[DFT-HSE06] Mg4TeSe3 in R3m: calculated E_g^dir = 2.46 eV, calculated band-gap energy (incl. SOC) = 2.16 eV
[DFT-HSE06] orthorhombic La2TiO5: calculated E_g^dir = 5.26 eV, calculated band-gap energy (incl. SOC) = 5.12 eV
[DFT-HSE06] KAg2SbS4 in I-42m, no. 121: calculated E_g^dir = 2.07 eV
[DFT-HSE06] InGaSeS in P-3m1, no. 164: calculated E_g^dir = 2.08 eV, calculated band-gap energy (incl. SOC) = 2.07 eV, ρ_calc = 4.34 g/cm^3, E_hull (compound itself excluded from the hull) = 41 meV/atom
[DFT-HSE06] Bi2SiTe4 in R-3m: calculated E_g^dir = 0.83 eV, calculated band-gap energy (incl. SOC) = 0.00 eV
[DFT-HSE06] Mg2ZnS3 in Cc, no. 9: calculated E_g^dir = 4.12 eV
[DFT-HSE06] K2Ag2SnSe4 in P2/c, no. 13: calculated E_g^dir = 1.81 eV, calculated band-gap energy (incl. SOC) = 1.75 eV [experiment: K2Ag2SnSe4 (monoclinic): band gap 1.8 eV (single crystal)]
[DFT-HSE06] Sn2WO5 in P2_1/c, no. 14: calculated E_g^dir = 3.00 eV, calculated band-gap energy (incl. SOC) = 2.94 eV
[DFT-HSE06] Rh7VSe36Cl24 in P1, no. 1: calculated E_g^dir = 2.40 eV
[DFT-HSE06] strontium orthoborate in R-3c, no. 167: calculated E_g^dir = 6.31 eV, calculated band-gap energy (incl. SOC) = 6.29 eV
[DFT-HSE06] vacancy-ordered double perovskite rubidium hexabromostannate(IV): calculated E_g^dir = 2.35 eV, calculated band-gap energy (incl. SOC) = 2.24 eV
[DFT-HSE06] Sb3AsTe6 in Cm: calculated E_g^dir = 0.58 eV, calculated band-gap energy (incl. SOC) = 0.22 eV
[DFT-HSE06] CaSnO3 in Pnma: calculated E_g^dir = 4.33 eV, calculated band-gap energy (incl. SOC) = 4.23 eV, ρ_calc = 5.57 g/cm^3, E_hull (compound itself excluded from the hull) = -9 meV/atom [experiment: band gap 4.4 eV (orthorhombic perovskite), density 5.572 g/cm³ (perovskite type, X-ray cell volume)]
[HSE06+D3] β-diarsenic tritelluride: calculated E_g^dir = 0.28 eV, calculated band-gap energy (incl. SOC) = 0.00 eV, ρ_calc = 6.83 g/cm^3, E_hull (compound itself excluded from the hull) = 10 meV/atom [experiment: As2Te3 (C2/m): band gap 1.0 eV (298 K); As2Te3 (amorphous): optical gap 0.83 eV (298 K, Tauc gap); As2Te3 (monoclinic, C2/m): density 6 g/cm³ (single crystal, 293 K)]
[DFT-r2SCAN] BaZnGeS4 in I222, no. 23: calculated E_g^dir = 3.01 eV
[DFT-HSE06] BaSr2SiO5 in I4/mcm: calculated E_g^dir = 5.43 eV
[DFT-HSE06] NaGaGe2O6 in C2/c, no. 15: calculated E_g^dir = 5.00 eV, calculated band-gap energy (incl. SOC) = 4.83 eV, ρ_calc = 4.81 g/cm^3, E_hull (compound itself excluded from the hull) = 6 meV/atom
[DFT-HSE06] Li4OBr2 in I4/mmm: calculated E_g^dir = 6.26 eV
[DFT-HSE06] lithium hexafluorohafnate in P-31m, no. 162: calculated E_g^dir = 10.02 eV
[DFT-HSE06] MgHgO2 in R-3m, no. 166: calculated E_g^dir = 1.94 eV
[DFT-HSE06] BaAs2Se4 in P2_1/c, no. 14: calculated E_g^dir = 1.84 eV, calculated band-gap energy (incl. SOC) = 1.69 eV
[HSEsol] Ca2SnSe4 in Cmmm, no. 65: calculated E_g^dir = 1.18 eV, ρ_calc = 4.37 g/cm^3, E_hull (compound itself excluded from the hull) = 42 meV/atom
[DFT-r2SCAN] Al3BN4 in P1, no. 1, no spin: calculated E_g^dir = 4.41 eV
[DFT-HSE06] CdAlAsSe in R3m, no. 160: calculated E_g^dir = 2.01 eV